| crystal | method | remark | bond dissociation energy at 0 K [eV] |
|---|---|---|---|
| VOBr$_3$ → VBr$_3$ + O (gas phase) | PBE0-D3(BJ)//ωB97X-D3(BJ) | not checked against measurements; the double hybrid and the other functionals disagree | 5.26 |